crystal & system & theory & remark & result \\
\hline
MFM capacitor of tetragonal (P4mm) PbZr$_{0.5}$Ti$_{0.5}$O$_{3}$ (001) with its Co-terminated CoAl(001) top and bottom electrodes shorted & 17 cation planes thick, ending in (Zr,Ti)O2, ordered alloy, CsCl-type CoAl strained to fit the film, abrupt single-domain model & PBEsol on r2SCAN+rVV10 geometries & the same calculation in HSE06 missed its lab check; sensitive to spin; a band edge is near the Fermi level in r2SCAN+rVV10, so carriers may spill into the film & E$_{C}$ − E$_{F}$ at the interface that the polarisation points away from 1.15 eV; electron Schottky barrier height with polarization pointing toward the interface 0.01 eV; p-type SBH (polarization away from the interface) 1.26 eV; depth of the valence-band maximum below the electrode Fermi level (P toward the interface) 2.40 eV \\
tetragonal P4mm BaTiO$_{3}$(001) ferroelectric capacitor with Pt(001) electrodes under short-circuit boundary conditions & 17 cation planes thick, ending in TiO2, fcc Pt strained to fit the film, abrupt single-domain model, with Hf in place of all the outermost cations at its top interface, polarized toward the top interface & spin-polarized r2SCAN+rVV10 on geometries relaxed without spin & the same calculation in HSE06 missed its lab check & E$_{C}$ − E$_{F}$ at the interface that the polarisation points away from 0.37 eV; electron Schottky barrier height with polarization pointing toward the interface 0.62 eV; p-type SBH (polarization away from the interface) 1.86 eV; depth of the valence-band maximum below the electrode Fermi level (P toward the interface) 1.61 eV \\
short-circuited Ir(111)/Hf$_{0.5}$Zr$_{0.5}$O$_{2}$(111)/Ir(111) capacitor with the film in the ferroelectric Pca2_1 phase & 6 cation planes thick, ordered alloy, fcc Ir strained to fit the film, abrupt single-domain model, polarization counted from cubic fluorite, with 1 O added for each outermost cation at its top interface, polarized toward the top interface & HSE06 band edges on the r2SCAN+rVV10 line-up & this method missed its lab check & E$_{C}$ − E$_{F}$ at the interface that the polarisation points away from 2.64 eV; electron Schottky barrier height with polarization pointing toward the interface 3.59 eV; p-type SBH (polarization away from the interface) 3.11 eV; depth of the valence-band maximum below the electrode Fermi level (P toward the interface) 2.16 eV \\
short-circuited capacitor of tetragonal P4mm PbTiO$_{3}$(001) with O-terminated IrO$_{2}$(110) electrodes & 11 cation planes thick, ending in TiO2, rutile IrO2 strained to fit the film, abrupt single-domain model & spin-polarized r2SCAN+rVV10 on geometries relaxed without spin & the same calculation in HSE06 missed its lab check; an electrode reconstructed; a band edge is near the Fermi level in r2SCAN+rVV10, so carriers may spill into the film & E$_{C}$ − E$_{F}$ at the interface that the polarisation points away from 1.80 eV; electron Schottky barrier height with polarization pointing toward the interface 1.31 eV; p-type SBH (polarization away from the interface) 0.20 eV; depth of the valence-band maximum below the electrode Fermi level (P toward the interface) 0.69 eV \\
a shorted capacitor of wurtzite Zn0.67Mg0.33O (0001) between N-ended MoN(0001) electrodes & 8 cation planes thick, ordered alloy with zigzag chains of the rarer cation, NiAs-type MoN strained to fit the film, abrupt single-domain model & RPBE on r2SCAN+rVV10 geometries & the same calculation in HSE06 missed its lab check; an electrode reconstructed; carriers spilled into the film in r2SCAN+rVV10, so barriers and fields reflect a pinned band edge, not the interface & E$_{C}$ − E$_{F}$ at the interface that the polarisation points away from 1.92 eV; electron Schottky barrier height with polarization pointing toward the interface 1.43 eV; p-type SBH (polarization away from the interface) -0.07 eV; depth of the valence-band maximum below the electrode Fermi level (P toward the interface) 0.42 eV \\
Mo(110)/w-Al$_{0.67}$Sc$_{0.33}$N(0001)/Mo(110) capacitor in short circuit & 8 cation planes thick, ordered alloy with zigzag chains of the rarer cation, bcc Mo strained to fit the film, abrupt single-domain model, with 1/3 N removed for each outermost cation at its top interface, polarized away from the top interface & HSE06 band edges on the r2SCAN+rVV10 line-up & this method missed its lab check & E$_{C}$ − E$_{F}$ at the interface that the polarisation points away from 1.18 eV; electron Schottky barrier height with polarization pointing toward the interface 1.79 eV; p-type SBH (polarization away from the interface) 3.08 eV; depth of the valence-band maximum below the electrode Fermi level (P toward the interface) 2.46 eV \\
a shorted capacitor of polar (Pca21) Hf0.5Zr0.5O2 (001) on Ti-ended TiN(111) and under Al(111) & 8 cation planes thick, ordered alloy, rock-salt TiN and fcc Al strained to fit the film, abrupt single-domain model, polarization counted from cubic fluorite, polarized away from the top interface & LDA on r2SCAN+rVV10 geometries & the same calculation in HSE06 missed its lab check; the top electrode is strained by up to 6.9%; an electrode reconstructed; the film became distorted at an interface & E$_{C}$ − E$_{F}$ at the interface that the polarisation points away from 1.02 eV; electron Schottky barrier height with polarization pointing toward the interface 0.28 eV; p-type SBH (polarization away from the interface) 2.91 eV; depth of the valence-band maximum below the electrode Fermi level (P toward the interface) 3.65 eV \\
short-circuited TaC(111)/Ga$_{0.67}$Sc$_{0.33}$N(0001)/TaC(111) capacitor with a wurtzite film and C-terminated electrodes & 8 cation planes thick, ordered alloy with zigzag chains of the rarer cation, rock-salt TaC strained to fit the film, abrupt single-domain model & LDA on r2SCAN+rVV10 geometries & the same calculation in HSE06 missed its lab check & E$_{C}$ − E$_{F}$ at the interface that the polarisation points away from 1.65 eV; electron Schottky barrier height with polarization pointing toward the interface 1.91 eV; p-type SBH (polarization away from the interface) 1.46 eV; depth of the valence-band maximum below the electrode Fermi level (P toward the interface) 1.20 eV \\
a shorted capacitor of polar (Pca21) Hf0.5Zr0.5O2 (001) between Ti-ended TiN(111) electrodes & 8 cation planes thick, ordered alloy, rock-salt TiN strained to fit the film, abrupt single-domain model, polarization counted from cubic fluorite, with 1/6 O added for each outermost cation at its top interface, polarized away from the top interface & PBEsol with a finer k-mesh on r2SCAN+rVV10 geometries & the same calculation in HSE06 missed its lab check; the film became distorted at an interface & E$_{C}$ − E$_{F}$ at the interface that the polarisation points away from 0.73 eV; electron Schottky barrier height with polarization pointing toward the interface 0.33 eV \\
short-circuited TiN(111)/Al$_{0.67}$Sc$_{0.33}$N(0001)/TiN(111) capacitor with a wurtzite film and Ti-terminated electrodes & 8 cation planes thick, ordered alloy with zigzag chains of the rarer cation, rock-salt TiN strained to fit the film, single domain, with Al in place of the metal of the electrode's first plane at its top interface, polarized toward the top interface & TASK on r2SCAN+rVV10 geometries & the same calculation in HSE06 missed its lab check; the electrode is strained by up to 5.6% & E$_{C}$ − E$_{F}$ at the interface that the polarisation points away from 0.92 eV; electron Schottky barrier height with polarization pointing toward the interface 2.09 eV; p-type SBH (polarization away from the interface) 3.10 eV; depth of the valence-band maximum below the electrode Fermi level (P toward the interface) 1.93 eV \\
RuO$_{2}$/o-Hf$_{0.5}$Zr$_{0.5}$O$_{2}$/RuO$_{2}$ stack in short circuit ((001)-oriented Pca2_1 film, O-terminated (100) electrodes) & 8 cation planes thick, ordered alloy, rutile RuO2 strained to fit the film, abrupt single-domain model, polarization counted from cubic fluorite, with 1/2 H added for each outermost cation at its top interface, polarized away from the top interface & PBEsol on r2SCAN+rVV10 geometries & the same calculation in HSE06 missed its lab check; sensitive to spin & E$_{C}$ − E$_{F}$ at the interface that the polarisation points away from 2.65 eV; electron Schottky barrier height with polarization pointing toward the interface 1.66 eV; p-type SBH (polarization away from the interface) 1.37 eV; depth of the valence-band maximum below the electrode Fermi level (P toward the interface) 2.36 eV \\
a shorted capacitor of tetragonal (P42/nmc) HfO2 (100) between O-ended RuO2(100) electrodes & 8 cation planes thick, clamped to the polar phase's lattice, pseudocubic indices, fourfold axis in the plane along the polar phase's long axis, rutile RuO2 strained to fit the film, abrupt single-domain model & r2SCAN+rVV10 & the same calculation in HSE06 missed its lab check; the film's middle turned polar; an electrode reconstructed & n-type Schottky barrier height Φ$_{Bn}$ (mean of the two interfaces) 3.12 eV; p-type SBH (average of both contacts) 1.85 eV \\